CH3NHCH/Rh(111) | rev-vdW-DF2 | minimum adsorbate–surface C–Rh distance: 2.03 angstrom | minimum adsorbate–surface N–Rh distance: 2.12 angstrom | longest carbon-hydrogen bond length in the adsorbate: 1.11 angstrom | longest carbon-nitrogen bond length in the adsorbate: 1.48 angstrom | N-H bond length of the adsorbed species: 1.03 angstrom